Simulation summary

zirconium beryllium boride (ZrBeB) (P-6m2) / anisotropic Eliashberg theory in PBEsol / superconducting critical temperature Tc (anisotropic Migdal–Eliashberg) 0.5 K
rhodium zinc boride (Rh2ZnB2) (I4/mmm) / anisotropic Eliashberg theory in PBEsol / superconducting critical temperature Tc (anisotropic Migdal–Eliashberg) 0.0 K
hafnium beryllium silicide (HfBeSi) (P63/mmc) / anisotropic Eliashberg theory in PBEsol / superconducting critical temperature Tc (anisotropic Migdal–Eliashberg) 0.0 K
TiIn (P4/mmm) / anisotropic Eliashberg theory in PBEsol / superconducting critical temperature Tc (anisotropic Migdal–Eliashberg) 0.0 K